Simulation summary

r²SCAN+rVV10 run on Mo2Sb3Se4 (#143), spin-unpolarized finished: mean atomic volume = 27 Å3/atom
r²SCAN run on Rh3LiB (#221) finished: mean atomic volume = 13 Å3/atom